Calculated properties

| formula | symmetry | case | theory | remark | result | lab value |
|---|---|---|---|---|---|---|
| ScHI2(0001) surface | P6_3/mmc, No. 194 | - | r²SCAN+rVV10 | - | electron affinity at the semilocal level 3.32 eV; IE (semilocal DFT) 5.55 eV | - |
| Al2Rh5As | Pbam, No. 55 | - | DFT (r2SCAN) | - | volume 14 Å³ per atom | - |
| ZrPbO4 | P2/c, No. 13 | - | hybrid DFT (HSE06) | - | theoretical energy band gap 3.3 eV | - |
| Ga2SiTe | I-42d, No. 122 | - | G0W0 with spin-orbit coupling | - | theoretical energy band gap 1.4 eV | - |
| LaGeI | P-3m1 | element: I | r²SCAN+rVV10 | - | I EFG V_zz 0.75 10²¹ V/m²; η_Q(I) 0.00; ¹²⁷I nuclear quadrupole coupling constant 12.6 MHz; ¹²⁷I NQR frequency ν_2 (±3/2 ↔ ±5/2) 3.80 MHz | - |
| Sn7Ti8BeF48 | Fm-3m, No. 225 | - | PBE0 | - | theoretical energy band gap 4.5 eV | - |
| V2MnK2O7(001) surface | P-42_1m, No. 113 | - | r²SCAN+U | - | specific surface energy 0.3 J/m² | - |
| cubic lanthanum indium oxide | - | - | hybrid DFT (HSE06) | - | theoretical energy band gap 3.2 eV | - |
| Bi2SbSe | R-3m | (10-11) surface | r²SCAN+rVV10 | perhaps lowered by a distortion | specific surface energy 0.4 J/m² | - |
| Al2CTe(101) surface | I-42d, No. 122 | - | DFT (r2SCAN) | - | ionization potential 4.7 eV | - |
| Al2Ca5Sb6(041) surface | Pbam, No. 55 | - | DFT (r2SCAN) | on (041), C next to Ca, H to Ca and Sb | E_a(CH4* dissociation, r2SCAN) 1.55 eV; r²SCAN barrier height E_b for dissociative chemisorption of gaseous CH4 1.341 eV; r2SCAN transition-state energy for CH4 dissociation 1.34 eV | - |
| Cd4TeSe3 | Pmm2, No. 25 | - | r²SCAN+rVV10 | - | E_f -0.7 eV/atom | - |
| orthorhombic BiSbSe3 | Pnma, No. 62 | - | r²SCAN+rVV10 | - | shear modulus G 12 GPa; Young's modulus of elasticity 32 GPa | - |
| V6Cu7O19 | P-1, No. 2 | - | r²SCAN+U+rVV10 | - | highest magnetic moment on any atom 0.66 μB; spontaneous magnetization 0.00 T; magnetic energy difference ΔE = E_other − E_FM (lowest-energy other order) -5 meV per magnetic atom | - |
| zinc-blende cadmium(II) telluride | - | - | DFT (r2SCAN) | - | magnetization M 0.0 μB per atom | - |
| cobalt metal | Fm-3m, No. 225 | - | r²SCAN+rVV10 | - | crystallographic density D_x 9.12 g cm⁻³; formation energy ΔE_cp relative to the most competing phases 5 meV/atom; cohesive energy of the solid 4.99 eV/atom; total density of states (TDOS) at E_F 0.62 per eV per atom | density = 8.8 g/cm³ (fcc, 298 K), cohesive energy = 440 kJ/mol (fcc, heat of atomization at 298 K) |